Calculated properties

We ran GGA-PBEsol on a neutral nickel-on-sulfur antisite (NiS) in millerite (nickel(II) sulfide) (30-atom cell) and found that its mean outward displacement of first-shell atoms from the defect site is -0.018 Å and its maximum host-atom displacement Δr_max is 0.389 Å.
When a neutral hafnium vacancy defect (VHf) (next to 2 C and 4 N) in CHf5N4 [I4/m] (30-atom cell) is calculated with GGA-PBE, the mean outward displacement of first-shell atoms from the defect site is 0.095 Å and the maximum host-atom displacement Δr_max is 0.127 Å.
We ran GGA-PBE on a neutral N-on-Al antisite (site 2 of 2) in GaAl2N3 [Cmc21] (24-atom cell) and found that its mean outward displacement of first-shell atoms from the defect site is 0.014 Å and its maximum host-atom displacement Δr_max is 0.341 Å.
When a neutral Hf vacancy in Hf3Ru3BiAs2 [P3] (27-atom cell) is calculated with GGA-PBEsol, the mean outward displacement of first-shell atoms from the defect site is -0.036 Å and the maximum host-atom displacement Δr_max is 0.552 Å.